NbWMn2 [Fm-3m] was studied in mBEEF, where its density of states N(E) averaged over approximately EF ± 0.2 eV equals 0.561 states/eV per atom and its Fermi-surface average of vF equals 4.209 10⁵ m/s.
Pt2AuAl [P4/mmm] was studied in r²SCAN, where its density of states N(E) averaged over approximately EF ± 0.2 eV equals 0.248 states/eV per atom, its Hill shear modulus equals 52.45 GPa, its E_Hill equals 144.6 GPa, its C11 equals 303.5 GPa, its C12 equals 131.0 GPa and its C13 equals 171.1 GPa.
Within PBEsol+SOC, Sr3IrO6 [Fm-3m] is found to have a density of states N(E) averaged over approximately EF ± 0.2 eV of 0.537 states/eV per atom and a largest atomic spin magnetic moment of 0.032 μB.
A15 V3Si [Pm-3n] (sheared by +2.25% between the [110] and [001] axes) was studied in TM (remark: doubtful: the cell may not be fully relaxed), where its density of states N(E) averaged over approximately EF ± 0.2 eV equals 1.449 states/eV per atom, its E_strained − E_unstrained equals 1.607 meV per atom and its shearing stress (τ) equals 1.289 GPa.
Within r²SCAN-L, Hg3PdGa2Al3 [P-62m] (on the lattice of Mg3PdGa2Al3) is found to have a density of states N(E) averaged over approximately EF ± 0.2 eV of 0.360 states/eV per atom.
Cr5Se4 [I4/m] was studied in LAK (remark: doubtful: the average over energy may be far from the value at the Fermi level itself, and can even change the other way), where its density of states N(E) averaged over approximately EF ± 0.2 eV equals 0.361 states/eV per atom.
Within HSE06, V6CrRu [Cmmm] is found to have a density of states N(E) averaged over approximately EF ± 0.2 eV of 0.688 states/eV per atom.
Within GGA-PBEsol, Ag2CuIn [P3m1] (remark: doubtful) is found to have a density of states N(E) averaged over approximately EF ± 0.2 eV of 0.277 states/eV per atom.
InAl3As2Bi2 [P3m1] (fixed InAl3As2Sb2 cell) was studied in LDA, where its density of states N(E) averaged over approximately EF ± 0.2 eV equals 0.128 states/eV per atom.
Within WC, TiNbRu3Al3 [Pmm2] is found to have a density of states N(E) averaged over approximately EF ± 0.2 eV of 0.730 states/eV per atom.
SbRuO3 [Pm-3m] was studied in r²SCAN (remark: doubtful), where its density of states N(E) averaged over approximately EF ± 0.2 eV equals 0.639 states/eV per atom, its DOS spin polarization near EF equals -60.14 % and its largest atomic spin magnetic moment equals 0.865 μB.
Within TPSS, V2InO6 [C2/m] is found to have a density of states N(E) averaged over approximately EF ± 0.2 eV of 0.277 states/eV per atom, a DOS spin polarization near EF of 99.73 % and a largest atomic spin magnetic moment of 0.509 μB.
MgFeIrSn [F-43m] was studied in GGA-PBEsol, where its density of states N(E) averaged over approximately EF ± 0.2 eV equals 0.948 states/eV per atom, its Fermi-surface average of vF equals 2.955 10⁵ m/s, its DOS spin polarization near EF equals -45.09 % and its largest atomic spin magnetic moment equals 0.292 μB.
Hf2GaN [R-3m] (-1% uniaxial deformation along [11-20]) was studied in GGA-PBEsol, where its density of states N(E) averaged over approximately EF ± 0.2 eV equals 0.342 states/eV per atom, its Fermi-surface average of vF equals 5.163 10⁵ m/s, its E_strained − E_unstrained equals 1.198 meV per atom and its axial stress under uniaxial loading (tensile positive) equals -2.478 GPa.
Within r²SCAN, VAu5As [P4/mmm] (on the lattice of VPd5As) is found to have a density of states N(E) averaged over approximately EF ± 0.2 eV of 0.560 states/eV per atom, a DOS spin polarization near EF of 38.13 %, a largest atomic spin magnetic moment of 2.550 μB and an orbital moment of the most magnetic element of 0.065 μB.
Ru2PtAl3 [P4/mmm] (at 10 GPa) was studied in rMGGAC, where its density of states N(E) averaged over approximately EF ± 0.2 eV equals 0.367 states/eV per atom.